WC run on HgLi2SiSe4 [No. 121] finished: volume = 23.6 Å^3/atom
DFT-PBEsol run on Zn4CuCaBaGe3 [No. 115], -3% isotropic strain within the (001) plane finished: density of states N(E) averaged over approximately EF ± 0.4 eV = 0.294 states/eV per atom, strain energy = 10.48 meV atom⁻¹, ⟨σ∥⟩ (tension positive) = -3.329 GPa
r2SCAN+D3(BJ)-ATM run on alpha-V3S finished: density of states N(E) averaged over approximately EF ± 0.4 eV = 0.761 states/eV per atom
DFT (r2SCAN) run on Ga6IrTeSe [P-62m] (remark: doubtful) finished: density of states N(E) averaged over approximately EF ± 0.4 eV = 0.294 states/eV per atom